First-principles data

HSE06 gives Ca$_{2}$MgO$_{6}$W in P2$_{1}$/c, #14 a computed band gap of 4.94 eV.
r²SCAN gives the (100) surface of MgMnGe in P4/nmm (3.8 Å film) a computed band gap of 0.00 eV.